Simulation summary

a-InGaZnO<sub>4</sub>, Zn atom (with a share of the trapped electrons; neighbours O at 1.98, 2.01 and 2.10 Å; nearest metal Ga at 2.50 Å; 1.64 Å from the defect) at an O vacancy with one H 2.2 Å away (charge -1; as H on metal; the missing O was bonded to 1 Ga and 2 Zn; the metals nearest to the vacant site are Zn at 1.6 Å, Ga at 1.7 Å, Zn at 1.7 Å, Zn at 2.7 Å and Zn at 3.3 Å); LAK on r²SCAN geometries (remark: such values missed their lab check; a learned potential made the glass; it may ionize in a larger cell; metals trap two of the electrons, and in HSE06 such forms are almost never as stable as charge +1); ⁶⁷Zn NMR quadrupolar coupling parameter C_Q 11.0 MHz; electric-field-gradient (EFG) asymmetry η 0.60
AlP (F-43m) with Te on 1.56% of the P sites (3.8×10²⁰ cm⁻³), periodic array of neutral dopants, at the undoped r2SCAN lattice, no spin-orbit coupling; HSE06 on r²SCAN geometries (remark: not checked against measurements); height of the Fermi level above the conduction band bottom in the undoped crystal with the same free-electron density and a uniform neutralising background 0.245 eV